Simulation summary

With DFT (r2SCAN), we obtain for cubic Ti6RuAs (Pm-3, #200) a volume of 16 Å³/atom. With DFT (r2SCAN), we obtain for orthorhombic CaTa2O6 (Immm, #71) a net moment of 0.0 μB/atom. Calculations on NaHgI (Cmcm) with r2SCAN+rVV10 yield a volume of 31 Å³/atom. Calculations on LiMgGa2 (P4/mmm) with DFT (PBEsol) yield a resistivity at 300 K of a square wire 8 nm wide of 16.7 μΩ cm.